Simulation summary

a mean-field microkinetic model on optB88-vdW//rev-vdW-DF2 (worse than guessing on published processes) gives thermal Ni ALD on Ni(111) with Ni(iPr-dad)2 as the precursor and O3 as the co-reactant (doses: 10 Pa for 2 s then 100 Pa for 10 s, with 5 s purges, iPr-dad: 1,4-diisopropyl-1,4-diazabutadiene) (remark: this model missed its lab check; the growth of metal is probably false, as such processes give oxides; the model has no sink for the precursor's carbon, so any that stays limits growth; saturation is unsure, as dense layers rebuild the surface; self-limited growth) a net growth per cycle (GPC) of Ni at 300 °C of 1.2 atoms/nm² and a net growth per cycle (GPC) of Ni at 400 °C of 1.6 atoms/nm².